Computed values

When a Ga atom (bonded to 5 O at 1.84 to 2.18 Å) in amorphous In-Ga mixed oxide with a molar In-to-Ga ratio of 1:2 (no defects, quench #4) is calculated with r2SCAN with semicore states (remark: such values missed their lab check; a learned potential made the glass), the quadrupole coupling C_Q of ⁷¹Ga is -19.3 MHz.
We ran LAK on r2SCAN geometries on a Ga atom (bonded to 4 O; to 5 O without the defect; 2.23 Å from the defect) at an O vacancy (charge +2; the missing O was bonded to 1 Ga and 3 Zn; nearest metals Ga at 2.2 Å, Zn at 2.7 Å, Zn at 2.8 Å, Zn at 2.8 Å and Zn at 3.1 Å) in amorphous Ga-Zn mixed oxide with a molar Ga-to-Zn ratio of 1:1 (remark: such values missed their lab check; a learned potential made the glass; includes a lasting rearrangement of the glass) and found that its quadrupole coupling C_Q of ⁷¹Ga is 19.3 MHz.
When a Ga atom (bonded to 4 O; 3.57 Å from the defect) at an O vacancy (charge +2; the missing O was bonded to 1 In, 2 Ga and 1 Zn; nearest metals Ga at 1.9 Å, Zn at 2.2 Å, In at 2.3 Å, Ga at 2.4 Å and Ga at 3.5 Å) in amorphous oxide with a metal composition of In:Ga:Zn = 1:4:1 is calculated with r²SCAN (remark: such values missed their lab check; a learned potential made the glass; includes a lasting rearrangement of the glass), the quadrupole coupling C_Q of ⁷¹Ga is 14.3 MHz and the field-gradient asymmetry η is 0.22.
We ran r²SCAN on a Ga atom (bonded to 4 O; 3.98 Å from the defect) at an O vacancy with one H 3.7 Å away (charge -1; as H on metal; the missing O was bonded to 2 In and 1 Ga; the metals nearest to the vacant site are In at 2.0 Å, In at 2.0 Å, In at 3.4 Å, In at 3.4 Å and In at 3.5 Å) in amorphous In-Ga oxide (In:Ga = 3:1) (remark: such values missed their lab check; a learned potential made the glass; metals trap two of the electrons, and in HSE06 such forms are almost never as stable as charge +1) and found that its quadrupole coupling C_Q of ⁷¹Ga is 14.9 MHz and its field-gradient asymmetry η is 0.80.
We ran LAK on r2SCAN geometries on a Ga atom (bonded to 4 O; 3.51 Å from the defect) at interstitial H (charge -1; as a hydroxyl; nearest metals Zn at 2.3 Å, Ga at 2.5 Å, Ga at 3.1 Å, Zn at 3.4 Å and Ga at 3.4 Å) in amorphous Ga-Zn mixed oxide with a molar Ga-to-Zn ratio of 2:1 (remark: such values missed their lab check; a learned potential made the glass; metals trap two of the electrons) and found that its quadrupole coupling C_Q of ⁷¹Ga is 16.7 MHz.
We ran r²SCAN on a Ga atom (bonded to 5 O; 3.90 Å from the defect) at interstitial H (charge +1; as a hydroxyl; nearest metals Ga at 2.5 Å, In at 2.6 Å, Ga at 2.7 Å, In at 2.9 Å and Ga at 2.9 Å) in amorphous oxide with a metal composition of In:Ga:Zn = 2:3:1 (remark: such values missed their lab check; a learned potential made the glass) and found that its quadrupole coupling C_Q of ⁷¹Ga is -9.8 MHz and its field-gradient asymmetry η is 0.37.
We ran r²SCAN on a Ga atom (bonded to 4 O; 3.89 Å from the defect) at an O vacancy holding one H (charge +1; as H on metal; the missing O was bonded to 3 Ga; nearest metals Ga at 1.9 Å, Ga at 2.2 Å, Ga at 2.6 Å, Ga at 2.7 Å and Ga at 2.9 Å) in Ga<sub>2</sub>O<sub>3</sub> in the amorphous phase (remark: such values missed their lab check; a learned potential made the glass) and found that its quadrupole coupling C_Q of ⁷¹Ga is 21.0 MHz and its field-gradient asymmetry η is 0.44.
We ran r²SCAN on a Ga atom (neighbours O at 1.83, 1.83 and 1.84 Å; H at 1.57 Å; nearest metal In at 3.21 Å; 1.58 Å from the defect) at interstitial H (charge -1; as H on metal; nearest metals Ga at 1.6 Å, In at 2.1 Å, In at 2.6 Å, In at 3.2 Å and In at 3.5 Å) in amorphous In-Ga mixed oxide with a molar In-to-Ga ratio of 2:1 (remark: such values missed their lab check; a learned potential made the glass; usually not the lowest form at this charge) and found that its quadrupole coupling C_Q of ⁷¹Ga is 10.0 MHz and its field-gradient asymmetry η is 0.30.